Simulation summary

* TiPN3 (space group Amm2, No. 38), neutral interstitial H atom (H_i), 30 atoms/cell: GGA-PBEsol maximum atomic displacement in the host lattice 0.333 Å